| crystal | symmetry | system | theory | remark | result |
|---|---|---|---|---|---|
| doubly H-occupied O vacancy in amorphous InGaZnO4 | - | - | HSE06 | a learned potential made the glass; not checked against measurements; the RPA puts such levels lower in energy; some of its traps are shallow in r2SCAN, and may ionise in a larger cell | standard deviation over sites of the transition level (+2/0) 0.22 eV; standard deviation over sites of the transition level (+2/0, after any downhill hop at each charge) 0.28 eV |
| gas-phase DI process e⁻ + Co(CO)3(NO) → 2e⁻ + Co(CO)3⁺ + NO | - | - | ωB97M-V//ωB97X-D3(BJ) | not checked against measurements; far from the other functionals; spin-contaminated | thermochemical threshold energy at 0 K 8.43 eV |
| P atom at the [1-210]-axis symmetric tilt grain boundary on the (20-21) plane of hcp Ru | - | one solute per 0.72 nm² of boundary area | r2SCAN | not checked against measurements; the host has moments that may be an artifact | free-surface segregation energy from a substitutional site in bulk Ru (negative if bound) (solute left where the cleavage finds it) -2.56 eV |
| substrate-free ZrO2 film with a thickness of 6 cation layers, cut parallel to the (001) plane of the polar Pca21 crystal | - | polar axis ∥ c, H2O adsorbed on both sides (4 per side per 27 Å² cell), the positive side losing 1 H⁺ per cell to the negative side | r²SCAN+rVV10 | not checked against measurements | mean bond length of O bound to 2 cations (at the polarization's positive face) 2.02 Å; mean Bader charge of O bound to 2 cations (at the polarization's positive face) -1.29 e; mean bond length of OH bound to 2 cations (at the polarization's positive face) 2.19 Å; mean Bader charge of OH bound to 2 cations (at the polarization's positive face) -0.69 e; mean Bader charge of H2O bound to no cations (at the polarization's positive face) 0.00 e |
| α-Si3N4 | P31c, no. 159 | Au_{i}, using elemental reference phases for the atomic chemical potentials | r²SCAN with HSE06 band edges | a lower state may be missing; not checked against measurements | formation energy with Fermi level in mid gap 4.07 eV; most stable charge with Fermi level in mid gap 1 e |
| CH2CO/Cu(111) adsorption system | - | - | rev-vdW-DF2 | this method missed its lab check | adsorption energy (negative if bound) -0.39 eV; formation energy (against CH4(g), H2O(g) and H2(g)) 3.47 eV |
| bulk GaAs (F-43m) in which 3.12% of the gallium sites are occupied by zinc (impurity density 6.9×10²⁰ cm⁻³) | - | periodically repeated neutral dopants, lattice constants fixed at the undoped r2SCAN values, no SOC | r2SCAN | the same calculation in HSE06 missed its lab check | rise of the absorption edge 0.397 eV; optical effective mass of the holes 0.412 m_e; unscreened plasma energy 1.52 eV |
| lanthanum- and scandium-doped Pca2_1 HfO2 with the two dopants on 6.25% and 6.25% of the cation sites respectively and 3.12% of the O sites vacant for charge compensation | - | fully relaxed, one Hf28La2Sc2O62 SQS, uniform shift-across (SA) switching path through Pbcm, O passing through the cation planes | LDA | the same calculation in r2SCAN+rVV10 missed its lab check; real films switch at far lower fields | intrinsic coercive field from the path's steepest slope (forward) 19.4 MV/cm; intrinsic coercive field from the path's steepest slope (backward) 19.1 MV/cm |